formula & system & functional & remark & log10 of the uptake rate on TiN(100) over that on HfO2 (250 °C) & log10 of the uptake rate on TiN(100) over that on HfO2 (400 °C) & log10 of the uptake rate on TiN(100) over that on HfO2 (550 °C) \\
\hline
bare TiN(100) versus amorphous HfO2 with 6.7 OH per nm² & initial uptake of MoO2Cl2 after the inhibitor 3-hexyne (100 Pa; a full layer wherever it stays), precursor at 10 Pa & transition-state theory on r2SCAN+rVV10 (no better than guessing on published processes) & this method missed its lab check on sticking probabilities; first steps on ideal surfaces, not a film's selectivity; one patch of a glass that a learned potential made; this approach missed its lab check on selectivity; uptake on TiN(100) is rough & 0.0 & 0.0 & 0.0 \\